* monoclinic ordered K₀.₂Na₀.₈Cl [C2/m]: PBE0@PBE theoretical widest gap near the Fermi level 7.180 eV, theoretical gap between filled and empty levels 7.180 eV
* hexagonal CrSr₃N₃(0001) [P6₃/m], 13.0 Å film: DFT (LDA) (remark: doubtful: it includes the strain energy of another functional's geometry) surface energy 0.8 J/m²
* monoclinic ordered HgS₀.₅Se₀.₅(010) [Cm], 8.5 Å film: DFT-PBEsol ionization potential 5.5 eV
* triclinic SrBaLi₂B₆S₁₂ [P1]: PBE+D3 mean electron mass 1.83 electron masses
* orthorhombic CaF₂ [Pnma], neutral fluorine-site vacancy (3-fold site), 24-atom cell, Ca-rich: MACE-MPA-0 (machine-learned potential) defect formation energy 0.5 eV
* hexagonal CuBaP(112̄0) [P6₃/mmc], 8.5 Å film: PW91 ionization potential 2.6 eV
* hydrophilite (CaCl₂): PET-OMat-S (machine-learned potential) energy of formation -2.6 eV per atom [measured: formation enthalpy = -795.8 kJ/mol, or -2.749 eV/atom (hydrophilite, 298.15 K)]
* Sc2TaNbO8 [P2]: AM05 (remark: doubtful: it includes the strain energy of another functional's geometry) energy of formation -3.1 eV per atom